Calculated properties

compound; symmetry; functional; electronic part of the relative permittivity at the r²SCAN level
brannerite-type magnesium metavanadate; -; r2SCAN; 4.67
trigonal Al2Ti3Si2O13; P31m; r2SCAN; 3.85